Computed values

## Ti3Ta (space group Pmm2)
r2SCAN results
Ti 3d orbital occupancy per atom: 2.9
band center ε_3d − EF of occupied Ti states: -1.35 eV
Ta 5d orbital occupancy per atom: 4.2
band center ε_5d − EF of occupied Ta states: -1.83 eV

## YInMo2O8 (space group P-3m1)
r²SCAN+U results
Y 4d orbital occupancy per atom: 1.1
barycentre of the filled part of the Y 4d band referenced to the valence band edge Ev: -3.63 eV
In 5s orbital occupancy per atom: 1.9
barycentre of the filled part of the In 5s band referenced to the valence band edge Ev: -0.94 eV
In 5p orbital occupancy per atom: 0.4
barycentre of the filled part of the In 5p band referenced to the valence band edge Ev: -3.32 eV

## NaTlRuF6 (space group P312)
r2SCAN results
Tl 6s orbital occupancy per atom: 1.9
barycentre of the filled part of the Tl 6s band referenced to the valence band edge Ev: -3.19 eV
Tl 6p orbital occupancy per atom: 0.3
barycentre of the filled part of the Tl 6p band referenced to the valence band edge Ev: -5.06 eV
Ru 4d orbital occupancy per atom: 5.6
barycentre of the filled part of the Ru 4d band referenced to the valence band edge Ev: -4.13 eV

## Ba2Au3Ga6 (space group P-62m)
r2SCAN results
Ga 4p orbital occupancy per atom: 2.2
band center ε_4p − EF of occupied Ga states: -3.01 eV

## Tl2PuBr2Cl4 (space group C2/m)
r²SCAN+U results
Br 4p orbital occupancy per atom: 5.3
barycentre of the filled part of the Br 4p band referenced to the valence band edge Ev: -1.04 eV
Cl 3p orbital occupancy per atom: 5.3
barycentre of the filled part of the Cl 3p band referenced to the valence band edge Ev: -1.71 eV

## Tl3In2Br6 (space group C2/m)
r²SCAN+rVV10 results
Br 4p orbital occupancy per atom: 5.3
band center ε_4p − EF of occupied Br states: -3.62 eV

## SnGeSe4 (space group P-42c)
r²SCAN+rVV10 results
Se 4p orbital occupancy per atom: 4.4
barycentre of the filled part of the Se 4p band referenced to the valence band edge Ev: -2.23 eV

## FrGdCdTe3 (space group Cmcm)
r²SCAN+rVV10 results
Gd 5d orbital occupancy per atom: 1.9
Gd 4f orbital occupancy per atom: 7.1
barycentre of the filled part of the Gd 4f band referenced to the valence band edge Ev: -5.18 eV
Cd 4d orbital occupancy per atom: 10
barycentre of the filled part of the Cd 4d band referenced to the valence band edge Ev: -8.46 eV
Te 5s orbital occupancy per atom: 1.8

## Ti4Ni2Zn5 (space group P2/m)
r2SCAN results
Ti 3d orbital occupancy per atom: 3.2
band center ε_3d − EF of occupied Ti states: -1.65 eV
Ni 3d orbital occupancy per atom: 8.8
band center ε_3d − EF of occupied Ni states: -2.38 eV
Zn 3d orbital occupancy per atom: 9.9
band center ε_3d − EF of occupied Zn states: -7.40 eV

## Cs2CoSe2 (space group Ibam)
r²SCAN+rVV10 results
Cs 5p orbital occupancy per atom: 6.0
barycentre of the filled part of the Cs 5p band referenced to the valence band edge Ev: -8.94 eV
Co 3d orbital occupancy per atom: 7.5
barycentre of the filled part of the Co 3d band referenced to the valence band edge Ev: -2.16 eV
Se 4p orbital occupancy per atom: 5.2
barycentre of the filled part of the Se 4p band referenced to the valence band edge Ev: -2.00 eV

## PtZn2Ga8 (space group C2/m)
r2SCAN results
Ga 4p orbital occupancy per atom: 2.1
band center ε_4p − EF of occupied Ga states: -3.97 eV

## Ba2Au4Ga3Si (space group P-4m2)
r2SCAN results
Ba 5p orbital occupancy per atom: 6.0
band center ε_5p − EF of occupied Ba states: -13.51 eV
Au 5d orbital occupancy per atom: 9.6
band center ε_5d − EF of occupied Au states: -5.03 eV
Ga 4s orbital occupancy per atom: 1.5
band center ε_4s − EF of occupied Ga states: -6.15 eV